trigonal Mg₅CdSe₆ in P3m1, no. 156 by HSEsol => atomic volume 26 A^3/atom
inverse Heusler Mn2CoGe in F-43m, -0.75% biaxial strain in the (001) plane by SevenNet-0 (machine-learned potential) => atomic volume 12 A^3/atom
trigonal Sn₃ZrSe₈ in P-3m1, no. 164, applied [11-20]–[0001] shear of +1.12% by HSE06+D3 => calculated minimum direct band gap 1.010 eV, total energy per atom referenced to zero strain 0.083 meV/atom, shear stress 0.068 GPa
rhombohedral ordered AlP₀.₈Sb₀.₂ in R3m, no. 160, uniaxially strained by -0.75% along [0001] by HSE06 => calculated minimum direct band gap 1.444 eV, total energy per atom referenced to zero strain 0.612 meV/atom, uniaxial stress (tension positive) -1.118 GPa
tetragonal BiNiIrSrSb in P4/nmm, no. 129 by r2SCAN => ΔHf -0.5 eV atom⁻¹
tetragonal Ca₂Sr₂Sb₂S in I4/mmm, no. 139 by HSE06 => unit-cell parameter a 5.190 Å, c lattice constant 17.16 Å, density 3.815 g/cm3, average nearest-neighbor distance 2.922 Å, minimum first-shell distance around Ca 2.595 Å, longest Ca–neighbour distance in the first coordination sphere 2.595 Å
Hg3ZnS2Se2 in Cmm2, -1% uniaxial strain along [100] by r2SCAN => total energy per atom referenced to zero strain 0.419 meV/atom, uniaxial stress (tension positive) -0.476 GPa
trigonal PtSnS₄ in P3m1, no. 156, -3% (0001) biaxial strain by r2SCAN+rVV10 => CBM effective mass 0.52 m0
tetragonal AuIn₃Sr₄N₄ in I4mm, no. 107, -0.75% (001) biaxial strain by HSE06 => calculated VBM–CBM gap 0.0 eV
tetragonal Pd₃Mn₂ in I4/mmm, no. 139, 120-degree spiral spin configuration by PBEsol => average nearest-neighbor distance 2.604 Å
orthorhombic C₂Cl₄N₃As in Cmcm, no. 63, at the lattice parameters of C₂Cl₄N₃P by HISS => calculated VBM–CBM gap 4.8 eV
orthorhombic TiPSe in Immm, no. 71 by MS0 (remark: doubtful: it includes the strain energy of another functional's geometry) => ΔHf -1.0 eV atom⁻¹
orthorhombic TaGaPb₄O₈ in Cmmm, no. 65 by r2SCAN => CBM effective mass 0.37 m0
W2Mo in Cmcm by r2SCAN => atomic volume 16 A^3/atom
orthorhombic HfTe₃Se in Ama2, no. 40 by optB88-vdW => density of states within about 0.2 eV of the Fermi energy 0.186 states/eV per atom
trigonal MoTa₂Si₂C₅ in P3m1, no. 156, P3m1 site ordering, fraction of unlike pairs = 36% by PET-OMAD-S (machine-learned potential) => atomic volume 12 A^3/atom